Simulation summary

Q: What does r2SCAN+rVV10 give for the etch step (*Si)GeCl3 + Cl(g) → *Si• + GeCl4(g) (Cl• breaking the last Ge-Si back bond, from the Ge side) on Si(111) with one H bonded to every outermost Si atom (lateral cell area of 1.15 nm²) (remark: this method missed its lab check on barriers; its electronic state is in doubt; semilocal DFT tends to lower or remove radicals' barriers)?
A: The reverse barrier from the adsorbed products is 1.18 eV.

Task: estimate the LAK with a full core hole on r2SCAN geometries result for an O atom (neighbours Zn at 1.83 Å (which has 3 O), Zn at 1.86 Å (4 O), Zn at 1.91 Å (4 O); 2.89 Å from the defect) at an O vacancy (charge +2; the missing O was bonded to 1 In, 1 Ga and 1 Zn; nearest metals Zn at 2.2 Å, Ga at 3.0 Å, Zn at 3.4 Å, In at 3.4 Å and Zn at 3.4 Å) in low-density a-InGaZnO4 (ρ = 5.24 g/cm³) (remark: such values missed their lab check; a learned potential made the glass; the structure isn't a minimum in HSE06; includes a lasting rearrangement of the glass).
Answer: E_onset(with defect) − E_onset(without defect) for the same atom's O K-edge absorption -1.30 eV and shift of the intensity-weighted mean energy of the O K-edge absorption vs. the same atom with the defect absent -0.07 eV

Q: What does r2SCAN on r2SCAN+rVV10 geometries give for a C atom (in C5HF6O2; bonded to 3 F and C; C-F 1.33 to 1.35 Å, C-C 1.54 Å) of reacted hexafluoroacetylacetone (enol) (split into C5HF6O2 (on Y) and H (on O)) on surface-fluorinated bixbyite Y2O3(111) (3.1 F_br/nm²) (at a coverage of 0.52/nm²) (remark: other products may be lower)?
A: The atoms-in-molecules (AIM) charge on C in the ground state is 1.85 e.

Task: estimate the DFT (PBEsol) result for GaN (wurtzite), Ca content 16.7% and Si content 16.7% of cation sites (biaxially strained (0%) (0001) film, single Ga32Ca8Si8N48 SQS, coherent polarization reversal through the layered hexagonal phase) (remark: not checked against measurements).
Answer: ferroelectric switching barrier 474.7 meV per formula unit, relative energy of the reversed state (initial state = 0, dopants not redistributed) -1.9 meV per formula unit and spontaneous polarisation along c, taken as half the switched charge 127.0 μC cm⁻²

Task: estimate the r2SCAN+rVV10 result for the reaction Si* + F* + Zn(C2H5)2(g) → Si(C2H5)* + ZnF(C2H5)(g) at a top Si atom (originally bonded to 3 N and 1 F) on β-Si3N4(0001) surface terminated with 6.0 F and 6.0 NH per nm² (lateral cell area of 1.50 nm²) (remark: not checked against measurements).
Answer: ΔE of ligand uptake 0.45 eV

Q: What does a mean-field microkinetic model on optB88-vdW//rev-vdW-DF2 (worse than guessing on published processes) give for HfF4/H2/NH3 thermal ALD of HfN (dosed in that order) on Hf/N-terminated HfN(100) (doses: 10 Pa for 2 s then 100 Pa for 10 s then 100 Pa for 10 s, with 5 s purges) (remark: this model missed its lab check; the model lacks some of a nitride's states, so a lack of growth may be false; no growth of HfN; that may be false, as this functional puts deposition too far uphill)?
A: The net Hf atom uptake per ALD cycle at 100 °C is 0.00 atoms/nm², the net N atom uptake per ALD cycle at 100 °C is 0.0081 atoms/nm², the net Hf atom uptake per ALD cycle at 200 °C is 0.00 atoms/nm², the net N atom uptake per ALD cycle at 200 °C is 0.00 atoms/nm², the net Hf atom uptake per ALD cycle at 300 °C is 0.00 atoms/nm² and the net N atom uptake per ALD cycle at 300 °C is 0.00 atoms/nm².

Q: What does r2SCAN+rVV10//rev-vdW-DF2 give for the elementary step Si3H8* → SiH3SiH2SiH2* + H* on tetragonal MoSi2(112) (Si termination) with CO pre-adsorbed at 9.7 per nm² (simulation cell of 1.24 nm² in the surface plane) (remark: the same calculation in rev-vdW-DF2 missed its lab check on clean surfaces' barriers; the layer has a lower arrangement that the search missed; the surface itself rearranges; counts from the reactant's rearranged layer; the top may be too high, as its layer is in a higher form than the reactant's; may include a further rebuilding of the surface; any barrier to entering the layer is left out; the top lies below the separated reactants or products)?
A: The TS energy vs. gas-phase reactant is -0.03 eV.

Q: What does r2SCAN+rVV10 give for a 2-atom Al cluster on TiN(111) capped by 1 ML F occupying the N sites of the following layer (most stable isomer lying flat on the surface) (remark: an idealized termination)?
A: The minimum Al-Al interatomic distance in the cluster is 2.99 Å, the shortest adsorbate–F(surface) distance is 1.97 Å, the Bader net charge on the supported cluster (positive = electron-deficient) is 1.08 e, the net spin magnetization of the cluster by Hirshfeld partitioning is 0.8 μB and the adhesion energy of the cluster to the support, without cluster relaxation energy (positive = attractive) is 0.80 eV.

Task: estimate the r2SCAN meta-GGA result for Sc at the Σ13 (431)[-111] STGB in bcc Mo (solute swapped for a Mo atom 2.9 Å from the plane of the boundary, one per 1.01 nm² of boundary area) (remark: this method missed its lab check).
Answer: segregation energy ΔE_seg from a bulk Mo substitutional site (negative if bound) 0.15 eV

Task: estimate the LAK on r2SCAN geometries result for an O atom (bonded to 1 Ga and 2 Zn at 1.84 to 1.86 Å) in amorphous Ga-Zn oxide (Ga:Zn = 1:2) (defect-free, quenched sample 5) (remark: such values missed their lab check; a learned potential made the glass).
Answer: nuclear quadrupole coupling constant C_Q of ¹⁷O 5.18 MHz

Task: estimate the r2SCAN meta-GGA result for a silicon vacancy (V_Si) near the interface of SiO2 with (001)-oriented Si0.5Ge0.5 coherently strained to silicon (z = 7.9 Å into Si0.5Ge0.5, with z = 0 at interface 1, site surrounded by 2 Ge and 2 Si nearest neighbours) (remark: one site in one model; shallow levels aren't counted).
Answer: q(EF = E_VBM), Si0.5Ge0.5 0.00 e and equilibrium charge state with EF at the conduction band edge of Si0.5Ge0.5 -2 e

Q: What does PBEsol ΔSCF on r2SCAN+rVV10 geometries give for a surface O atom (bonded to Si, and to W of the adsorbate; 0.3 Å below the adsorbate-free surface's top heavy atom) beside the adsorbed product of the step O-WCl4* + H2S → O-WCl3(SH)* + HCl (earlier: WCl5 binds at O-H and loses Cl as HCl) on (101) surface of α-cristobalite SiO2 with a single-silanol density of 4.9 nm⁻² (at a coverage of 0.61/nm²) (remark: its lab check passed, but had no case like this; the product may have lower forms)?
A: The EB(O 1s) (adsorbate-free surface E_vac = 0, calibrated to one experimental line) is 538.38 eV and the O 1s core-level shift with respect to the substrate line is 0.44 eV.